Simulation summary

Compound; Symmetry; System; Method; Remark; Result
Nb4Mo5; I4/mmm; Hf atom occupying a Nb lattice site (Hf_Nb), substitution level 1/12; mBEEF; doubtful: it includes the strain energy of another functional's geometry; substitution energy 0.22 eV
CuAsSe2; Pna2_1; -; PET-OMAD-S (machine-learned potential); doubtful: it relaxed to a cell whose proportions differ from the given one's by over 8%; bulk elastic modulus 41 GPa
CaSnS2; P4/mmm; -; HSE06 hybrid DFT; -; average volume per atom 23.9 Å3/atom
Fr4ZnP2; R-3m; neutral P on the Zn site (P_Zn), vs. pure elements, 28 atoms/cell; r2SCAN+D3(BJ); doubtful: it includes the strain energy of another functional's geometry; ΔEf 1.43 eV
In3Al2P2As3; Cm; -; DFT (PBEsol); -; average volume per atom 24.9 Å3/atom
PrAlH6; R-3m; -; HSE06 hybrid DFT; -; max. atomic spin moment ms 1.895 μ_B
Ag4Al3GaSe8; P1; -; r2SCAN meta-GGA; -; calculated energy band gap 1.64 eV
Y2ZnIn (110) surface; Fm-3m; d_slab = 10.3 Å; TM; doubtful: it includes the strain energy of another functional's geometry; surface energy 1.27 J/m²